With hybrid DFT (HSE06), we obtain for the point defect H_{N} (site 2 of 3) in hexagonal Nb4VN5 in P-6m2 (1/20 substitution) a substitution energy of 4.82 eV. Calculations on the point defect Se_{P} (7-fold site) in hexagonal Sc2Ru12P7 in P-6 (1/14 substitution) with DFT (r2SCAN) yield a substitution energy of 1.80 eV. With DFT (PBEsol), we obtain for the point defect S_{O} in rhombohedral Ca4IrO6 in R-3c (1/24 substitution) a substitution energy of 2.74 eV. With DFT (r2SCAN), we obtain for the point defect Hf_{Zr} in monoclinic Zr4Nb2C3N3 in C2/m (1/12 substitution) a substitution energy of -0.07 eV. With MACE-MPA-0 (machine-learned potential), we obtain for Pb substituting for Si in Ca2Pd6Si in R-3m (1 in 4) (remark: doubtful) a substitution energy of 2.66 eV. With PET-OMat-S (machine-learned potential), we obtain for the point defect Se_{As} (site 2 of 2) in monoclinic Ba2GeAs2 in P2_1/c (1/16 substitution) a substitution energy of -1.07 eV. Calculations on the point defect Au_{Pt} (12-fold site) in tetragonal Pt5Sn2 in P4/mmm (1/20 substitution) with DFT (r2SCAN) yield a substitution energy of 0.61 eV. Calculations on the point defect I_{Te} (site 3 of 5) in a sheet of In2Ga4Te5Se (1/15 substitution) with MACE-MPA-0 (machine-learned potential) yield a substitution energy of 0.07 eV.